P42/mnm TaO2(110) on Cmc21 Ag5SbS4(110) was studied in r2SCAN+rVV10, where its d_min (film–substrate) equals 2.37 Å and its interfacial dipole equals -0.960 eV.

Ta₅Ga₃N in P6₃/mcm was studied in DFT (r2SCAN), where its modulus of elasticity in shear equals 130 GPa and its tensile modulus equals 325 GPa.

YHf₂Zr₆Al₃ in P4mm was studied in DFT (r2SCAN), where its E_f equals -0.2 eV per atom.

Within r2SCAN+rVV10 with HSE06 band edges, cubic BeSe(110) with a cubic YH₂(110) overlayer (remark: this method failed a lab check: a barrier's change between two metals on one substrate) is found to have an n-type Schottky barrier of 0.940 eV and a p-type Schottky barrier of 2.40 eV.

Within r2SCAN+rVV10 with HSE06 band edges, cubic MgO(100) with a cubic Rh(100) overlayer (remark: this method failed a lab check: a barrier's change between two metals on one substrate) is found to have an n-type Schottky barrier of 3.73 eV and a p-type Schottky barrier of 2.97 eV.

cubic GaAs(110) deposited on orthorhombic Ca₂SnO₄(101) was studied in r2SCAN+rVV10, where its work of separation W_sep equals 0.962 J/m², its d_min (film–substrate) equals 1.89 Å and its interfacial dipole equals 1.64 eV.

Bi(0001) on K-ended KMgF₃(001) was studied in r2SCAN+rVV10 with HSE06 band edges, where its n-type Schottky barrier equals 5.55 eV.

Within r2SCAN+rVV10, F-43m GaAs(111)A on P-3m1 BaMg2Sb2(0001), fit 2 is found to have a work of separation W_sep of 0.902 J/m², a d_min (film–substrate) of 2.73 Å and an interfacial dipole of 0.647 eV.

Within DFT (r2SCAN), ZrTi₃Fe₄Sb₄ in P4̄3m is found to have a largest site-resolved magnetic moment of 1.99 μB, a spontaneous magnetization of 0.21 T and a magnitude of the spin polarisation P at the Fermi energy of 96 %.

tetragonal ZnF₂(100) deposited on tetragonal SnO₂(100), lattice match 2 was studied in r2SCAN+rVV10, where its work of separation W_sep equals 2.39 J/m², its d_min (film–substrate) equals 1.93 Å and its interfacial dipole equals -0.0426 eV.

InTe in Fm-3m was studied in r2SCAN+rVV10, where its B0 equals 49 GPa. As measured, InTe (Fm-3m) has a bulk modulus of 69.7 GPa (6-coordinate).

Within DFT (r2SCAN), Be₃Ga₈GeSi₂B₂As₁₆ in P1 is found to have a crystal density of 5.00 g/cm3, an E_hull (compound itself excluded from the hull) of 53 meV per atom and an atomization energy per atom of 3.59 eV per atom.

cubic PbF₂(111) grown on cubic HfO₂(111) was studied in r2SCAN+rVV10 with HSE06 band edges, where its VBO (PbF₂ − HfO₂) equals -0.534 eV and its CBO (PbF₂ − HfO₂) equals -0.538 eV.

Within DFT (r2SCAN), Na₅Mg₆Zn₄Al₅S₂₀ in I4̄ is found to have a crystal density of 2.45 g/cm3, an E_hull (compound itself excluded from the hull) of 39 meV per atom and an atomization energy per atom of 3.83 eV per atom.

hexagonal WC(112̄0) deposited on monoclinic Pd₅B₂(100) was studied in r2SCAN+rVV10, where its work of separation W_sep equals 4.45 J/m² and its d_min (film–substrate) equals 2.00 Å.

Within r2SCAN with HSE06 band edges, Sn on CdSe(000-1) (remark: this method failed a lab check: a barrier's change between two contacts on one III–V crystal; this method failed a lab check: a barrier's change between two nitrides or other such compounds on Si or Ge) is found to have an n-type Schottky barrier of -0.200 eV and a p-type Schottky barrier of 1.61 eV.

hexagonal AlN(112̄0) with a hexagonal Ti₂AlC(0001) overlayer, lattice match 3 was studied in r2SCAN+rVV10 with HSE06 band edges (remark: this method failed a lab check: a barrier's change between two metals on one substrate), where its n-type Schottky barrier equals 2.22 eV and its p-type Schottky barrier equals 3.43 eV.

Within r2SCAN+rVV10 with HSE06 band edges, Pd(001) on Sr2TiO4(001) (K2NiF4 structure) is found to have an n-type Schottky barrier of 1.29 eV.

cubic CaF₂(111) with a cubic Mo(111) overlayer was studied in r2SCAN+rVV10 with HSE06 band edges (remark: this method failed a lab check: a barrier's change between two metals on one substrate), where its n-type Schottky barrier equals 2.71 eV and its p-type Schottky barrier equals 6.78 eV.

1L-WSeTe/1L-PtSSe was studied in HSE06 with r2SCAN's spin-orbit shift, where its theoretical bandgap of PtSSe equals 2.11 eV and its theoretical bandgap of WSeTe equals 1.49 eV.

Within r2SCAN+rVV10, Ru(0001) on BeO(112̄0) (remark: this method failed a lab check: a work of adhesion's change between two substrates) is found to have a work of separation W_sep of 0.920 J/m², a work of adhesion (lesser of the work of separation and twice the metal surface energy) of 0.923 J/m² and an equilibrium wetting angle θeq of 136 °.

Within r2SCAN+rVV10, cubic LaRu₂(100) deposited on hexagonal GaN(112̄0) is found to have a d_min (film–substrate) of 1.95 Å and an interfacial dipole of -1.48 eV.

cubic ZnS(110) deposited on tetragonal HfSiO₄(101) was studied in r2SCAN+rVV10, where its work of separation W_sep equals 0.980 J/m², its d_min (film–substrate) equals 2.02 Å and its interfacial dipole equals 1.73 eV.

Within r2SCAN+rVV10 with HSE06 band edges, Fm-3m BaTe(100) on Pnma GeS(001) is found to have a VBO (BaTe − GeS) of 0.104 eV and a CBO (BaTe − GeS) of 0.459 eV.

a (102)-oriented Pt₄InSn surface in Pmc2₁ was studied in DFT (r2SCAN), where its surface energy γ equals 1.2 J/m².

tetragonal ZnF₂(100) deposited on rhombohedral TeO₃(101̄1) was studied in r2SCAN+rVV10, where its work of separation W_sep equals 1.94 J/m², its d_min (film–substrate) equals 1.84 Å and its interfacial dipole equals -1.61 eV.

Within r2SCAN+rVV10, I-42d SiO2(100) on R-3 MgTiO3(10-14), fit 2 is found to have a work of separation W_sep of 1.84 J/m², a d_min (film–substrate) of 1.62 Å and an interfacial dipole of 0.240 eV.

Within r2SCAN+rVV10 with HSE06 band edges, cubic BAs(111)A with an orthorhombic YGe₃(001) overlayer, lattice match 2 (remark: this method failed a lab check: a barrier's change between two metals on one substrate) is found to have an n-type Schottky barrier of 1.28 eV and a p-type Schottky barrier of 0.474 eV.

Fd-3m Si(100) on P63mc ZnO(10-10), fit 4 was studied in r2SCAN+rVV10 with HSE06 band edges, where its VBO (Si − ZnO) equals 2.42 eV and its CBO (Si − ZnO) equals 1.01 eV. In experiments on the interface of ZnO with Si, the valence band offset is 3.37 eV (Si's edge is the higher, film, B-doped hydrogenated microcrystalline Si on Al-doped ZnO, corrected for band bending, hard X-ray photoelectron spectroscopy).

PbHfO₄ in P2/c was studied in DFT (r2SCAN), where its E_f equals -2.4 eV per atom.

W(100) (Im3̄m) deposited on tetragonal IrO₂(110), lattice match 2 was studied in r2SCAN+rVV10, where its work of separation W_sep equals 4.88 J/m², its d_min (film–substrate) equals 2.10 Å and its Φ(W) − Φ(IrO₂) equals -1.81 eV.

Within r2SCAN+rVV10 with HSE06 band edges, orthorhombic LaOS(110) grown on orthorhombic MgB₇(001) is found to have a VBO (LaOS − MgB₇) of 0.300 eV and a CBO (LaOS − MgB₇) of 0.661 eV.